First-principles data

Within r²SCAN, the magnesium rhodium arsenide MgRhAs (P4/nmm) is found to have a rhodium 4d density of states at the Fermi energy per eV per rhodium atom of 0.80, an arsenic 4s density of states at the Fermi energy per eV per arsenic atom of 0.028 and an arsenic 4p density of states at the Fermi energy per eV per arsenic atom of 0.46.
Within r²SCAN, the scandium osmium germanide ScOsGe (P-62m) is found to have a reflectance dip wavelength of 500 nm and a reflectance at the dip of 46 %.
Within r²SCAN, ZrSi2 (zirconium disilicide) (Pnma) is found to have a product of resistivity and electron mean free path along the least favourable axis of 55.3 ×10⁻¹⁶ Ω m².
Within r2SCAN+rVV10 shifted to the HSE06 gap, the barium magnesium cadmium bromide BaMgCdBr6 (P-31c) is found to have a n⊥c (λ = 589 nm) of 1.88 and a refractive index along the c axis at 589 nm of 1.86.
MnRuSi2 (P4/mmm) was studied in r²SCAN (remark: metallic, and in good metals electrons carry most of the heat), where its B/G equals 2.43, its speed of sound (longitudinal) equals 7.23 km s⁻¹, its shear sound velocity equals 3.73 km s⁻¹, its mean sound speed equals 4.17 km s⁻¹, its Debye temperature equals 551 K and its lower limit of lattice thermal conductivity equals 1.6 W/m-K.
Within r²SCAN, the calcium platinum germanide CaPtGe3 (I4mm) is found to have an ωp of 4.70 eV, an rms band velocity at the Fermi level of 7.62 ×10⁵ m/s, an interconnect figure of merit ρλ of 18.0 ×10⁻¹⁶ Ω m², a smallest principal plasma frequency of 4.31 eV, a maximum plasma frequency of 4.88 eV and a ρλ product along the best axis of 17.4 ×10⁻¹⁶ Ω m².
CaIn2Se4 (Cccm) was studied in r2SCAN+rVV10, where its effective electron mass in the a direction equals 0.22 m0, its c-axis electron effective mass equals 0.85 m0 and its electron mass parallel to the b-axis equals 5.7 m0.
the praseodymium dysprosium ytterbium sulfide PrDyYb2S6 (P21/m) was studied in r2SCAN+rVV10, where its praseodymium 5d density of states at the Fermi energy per eV per praseodymium atom equals 0.030, its dysprosium 5d density of states at the Fermi energy per eV per dysprosium atom equals 0.024, its ytterbium 5d density of states at the Fermi energy per eV per ytterbium atom equals 0.028, its ytterbium 4f density of states at the Fermi energy per eV per ytterbium atom equals 1.72 and its sulfur 3p density of states at the Fermi energy per eV per sulfur atom equals 0.21.